Computed values

InGaAl2O6 in R3, -3% uniaxial strain along [11-20] / optB88-vdW / mean electron effective mass 0.31 electron masses
MoTaTe4 in No. 187, -1% (0001) biaxial strain / rev-vdW-DF2 / density of states within about 0.2 eV of the Fermi level 0.591 states/eV per atom / energy relative to the unstrained cell 2.462 meV/atom / mean in-plane stress, positive in tension -1.443 GPa